DFT results

rhombohedral LaAlO3 (space group R-3c, no. 167), oxygen-site nitrogen (N_O), charge +3, C1 symmetry, local vibrational mode: the highest of 3 found about its light atoms; PBEsol at r²SCAN's lattice (remark: its lab check passed, but had no case like this); harmonic wavenumber: 899 cm-1
Mo(110) (clean), band of the C-H stretch of CH bonded to two C and N (2 modes per cell) at the reacting site after the step SiH3(NiPr2) → SiH3* + NiPr2*, 1.1 nm² per periodic cell; r²SCAN+rVV10 (remark: such values missed their lab check in r2SCAN+rVV10; the product may have lower forms); harmonic wavenumber (intensity-weighted mean): 2677 cm-1; harmonic wavenumber with D in place of H: 1960 cm-1
zinc blende GaAs, nitrogen at an interstitial site (N_i), charge +1, Cs symmetry, local vibrational mode: the 2nd highest of 3; r²SCAN (remark: the structure may be metastable in r2SCAN); harmonic wavenumber: 638 cm-1; harmonic wavenumber (64-site cell, one k-point): 645 cm-1; harmonic wavenumber (¹⁵N in place of ¹⁴N at the defect's N): 618 cm-1
alpha-Al2O3 (space group R-3c), C on O's site next to interstitial Cu, charge 0, C1 symmetry, local vibrational mode: the 2nd highest of 2; RPBE at r²SCAN's lattice (remark: its lab check passed, but had no case like this; may lie within the host's longitudinal optical band); harmonic wavenumber: 883 cm-1
otherwise clean Si(001)-2×1, with its top layer of Ge, band of the wag of SiH2 bonded to two Ge (one mode per cell) at the reacting site before the step SiH2* → SiH* + H* (bridging neighbouring atoms of two dimers in one row (Ge and Ge)), 2.4 nm² cell; r²SCAN+rVV10; harmonic wavenumber: 640 cm-1; harmonic wavenumber with D in place of H: 478 cm-1
tetragonal GeO2, hydrogen–vacancy complex (H_i–V_O), charge +1, C2v symmetry, local vibrational mode: the 2nd highest of 3; r²SCAN (remark: the H fills the vacancy); harmonic wavenumber: 994 cm-1
wurtzite GaN, vacancy–phosphorus complex (V_N–P_N), charge +3, Cs symmetry, local vibrational mode: the 3rd highest of 3, in a phonon gap; r²SCAN (remark: its lab check passed, but had no case like this); harmonic wavenumber: 424 cm-1
Si2N2O (space group Cmc2_1, no. 36), silicon-site phosphorus (P_Si), charge -1, C1 symmetry, local vibrational mode: the only one, mostly of atoms other than the defect's P, in a phonon gap; PBEsol at r²SCAN's lattice (remark: its lab check passed, but had no case like this); harmonic wavenumber: 812 cm-1
OH-terminated α-cristobalite SiO2(101) with 4.9 single Si-OH groups per nm², band of the bend of OH bonded to Si (mixed with the Si-O stretch of OH bonded to Si; the lower in wavenumber of 2 such; one mode per cell) at the reacting site before the step O-HfCl3* + tBuOH → O-HfCl2(OtBu)* + HCl (earlier: HfCl4 binds at O-H and loses Cl as HCl), 1.6 nm² per periodic cell; r²SCAN+rVV10 (remark: such values missed their lab check in r2SCAN+rVV10); harmonic wavenumber: 874 cm-1
H:Si0.5Ge0.5(100)-2×1 with both atoms of every dimer singly H-terminated, band of the antisymmetric Hf-N stretch of N bonded to two C and Hf (mixed with the rock of CH3 bonded to N; symmetric N-C stretch of CH3 bonded to N; 2 modes per cell) at the reacting site after the step Si-H* + Hf(NMe2)4 → Si-Hf(NMe2)3* + HNMe2, 1.2 nm² per periodic cell; r²SCAN+rVV10 (remark: one random arrangement of the alloy; the product may have lower forms); harmonic wavenumber (intensity-weighted mean): 546 cm-1; harmonic wavenumber with D in place of H: 485 cm-1
hydroxylated (-111) surface of monoclinic HfO2 with 2.3 terminal OH/nm² and 2.3 bridging OH/nm², band of the antisymmetric C-F stretch of CF bonded to C and two F (the lower in wavenumber of 2 such; one mode per cell) at the reacting site after the step OH* + CF3COOH → O2CCF3* + H2O, 1.3 nm² per periodic cell; r²SCAN+rVV10 (remark: such values missed their lab check in r2SCAN+rVV10; the product may have lower forms); harmonic wavenumber: 1133 cm-1; harmonic wavenumber with D in place of H: 1132 cm-1
HfZrO4 (space group Pc, no. 7), nitrogen–aluminum complex (N_O–Al_Hf), polar orthorhombic phase, Hf and Zr in alternate (001) planes, charge +3, at a 3-fold site of O, C1 symmetry, local vibrational mode: the highest of 2; r²SCAN (remark: its lab check passed, but had no case like this); harmonic wavenumber: 1171 cm-1; harmonic wavenumber (¹⁵N in place of ¹⁴N at the defect's N): 1148 cm-1
amorphous Si3N4 with 4.3 NH2 and 4.3 NH per nm², band of the symmetric N-H stretch of NH2 bonded to Si (2 modes per cell) at the reacting site before the step N-H* + SiMe3(NMe2) → N-SiMe3* + HNMe2, 1.2 nm² cell; GGA-PBEsol (remark: such values missed their lab check in r2SCAN+rVV10; one small patch, and a learned potential made the glass); harmonic wavenumber (intensity-weighted mean): 3397 cm-1
(2×2)-O/Ru(0001), 0.25 ML in hcp hollow sites, band of the skeletal bend at CH bonded to two C and Pt (mixed with the rock of CH2 bonded to C and Ru; antisymmetric Pt-C stretch of CH3 bonded to Pt; one mode per cell) at the reacting site after the step Pt(MeCp)Me3 → C9H15Pt* + H* (Pt(MeCp)Me3 dissociates at a C-H bond of the ring's methyl), 1.0 nm² per periodic cell; r²SCAN+rVV10 (remark: such values missed their lab check in r2SCAN+rVV10; the product may have lower forms); harmonic wavenumber: 578 cm-1
Cu(100) (clean), gain peak (mostly the C-H stretch of CH3 bonded to N) in the infrared difference spectrum (after less before, reacting groups only, field normal to the surface, 20 cm-1 line width) of the step SiMe3(NMe2) → SiMe3* + NMe2*, 1.0 nm² per periodic cell; r²SCAN+rVV10 (remark: such values missed their lab check in r2SCAN+rVV10; the product may have lower forms); harmonic wavenumber: 2970 cm-1
A-type La2O3, zirconium–aluminum complex (Zr_La–Al_La), charge -1, C1 symmetry, local vibrational mode: the 3rd highest of 4 found about its light atoms, mostly of atoms other than the defect's Al; r²SCAN (remark: its lab check passed, but had no case like this); harmonic wavenumber: 660 cm-1
monoclinic Ga2O3, carbon–beryllium complex (C_O–Be_Ga), charge +1, at a 4-fold site of Ga, 4-fold site of Ga and a 3-fold site of O, C1 symmetry, local vibrational mode: the highest of 3, mainly a stretch of O-C; r²SCAN (remark: its lab check passed, but had no case like this); harmonic wavenumber: 1430 cm-1; harmonic wavenumber (¹³C in place of ¹²C at the defect's C): 1397 cm-1; harmonic wavenumber (¹⁸O in place of ¹⁶O at an O 1.27 Å from the defect's C): 1398 cm-1
(10-10) face of AlN whose topmost Al atoms each carry one NH2 and whose topmost N atoms each carry one H, band of the C-C stretch of CH3 bonded to C (mixed with the N-C stretch of CH2 bonded to C and N; rock of CH3 bonded to C; the lower in wavenumber of 2 such; 3 modes per cell) at the reacting site after the step N-H* + Hf(NEtMe)4 → N-Hf(NEtMe)3* + HNEtMe, 0.9 nm² per periodic cell; r²SCAN+rVV10 (remark: noisy force constants; the product may have lower forms); harmonic wavenumber (intensity-weighted mean): 886 cm-1; harmonic wavenumber with D in place of H: 729 cm-1
amorphous InGaZnO4 with 6.9 OH per nm², band of the O-H stretch of OH bonded to Ga (2 modes per cell) at the reacting site before the step O-H* + O-AlCl2* → (O)2AlCl* + HCl (earlier: AlCl3 monomer binds at O-H and loses Cl as HCl), 1.2 nm² cell; rev-vdW-DF2 (remark: such values missed their lab check in r2SCAN+rVV10; one small patch, and a learned potential made the glass; other bonds also changed, which the equation doesn't show); harmonic wavenumber (intensity-weighted mean): 3671 cm-1
cubic Y2O3 (space group Ia-3), N on O's site next to a vacancy of Y, charge +2, C1 symmetry, local vibrational mode: the highest of 3; RPBE at r²SCAN's lattice (remark: its lab check passed, but had no case like this); harmonic wavenumber: 1267 cm-1
W(110) (clean), band of the symmetric W-O stretch of O bonded to Mo and two W (mixed with the Mo-O stretch of O bonded to Mo and two W; one mode per cell) at the reacting site after the step MoO2Cl2 → MoO2Cl* + Cl*, 1.1 nm² per periodic cell; r²SCAN+rVV10 (remark: such values missed their lab check in r2SCAN+rVV10; the product may have lower forms); harmonic wavenumber: 441 cm-1
zinc-blende ZnS(110), with one H2S for each top Zn, a third of them split into SH and H, band of the rock of SH2 bonded to Zn (mixed with the wag of SH2 bonded to Zn; 3 modes per cell) at the reacting site before the step S-H* + SiMe3(NMe2) → S-SiMe3* + HNMe2, 1.2 nm² cell; r²SCAN+rVV10; harmonic wavenumber (intensity-weighted mean): 603 cm-1; harmonic wavenumber with D in place of H: 430 cm-1
p(2×2)-O on Ir(111) at a quarter monolayer in fcc hollows, band of the Ru-C stretch of CH bonded to two C and Ru (one mode per cell) at the reacting site after the step RuCp2 → C10H9Ru* + H* (RuCp2 dissociates at a C-H bond of a ring), 1.0 nm² per periodic cell; r²SCAN+rVV10 (remark: such values missed their lab check in r2SCAN+rVV10; the product may have lower forms); harmonic wavenumber: 432 cm-1; harmonic wavenumber with D in place of H: 413 cm-1
monoclinic ZrO2 (space group P21/c), C on O's site next to Mg on Zr's site, charge -2, at a 3-fold site of O, C1 symmetry, local vibrational mode: the only one; HSE06 at r²SCAN's lattice (remark: its lab check passed, but had no case like this; may lie within the host's longitudinal optical band); harmonic wavenumber: 848 cm-1